Computed values

(210)-oriented Zr3Mg surface (No. 223) by r²SCAN -> surface energy 1.5 J/m²
SrGeSe2 (P21/c), temperature: 600, bands: hse06, carriers: electrons, doping: 19 by derived from AMSET without the carriers' screening of phonons (r²SCAN's bands fitted to HSE06's, with spin-orbit coupling), and from the phonons' Boltzmann equation (r²SCAN+rVV10) -> peak figure of merit with electrons at 600 K for the lattice scaled from 300 K 0.317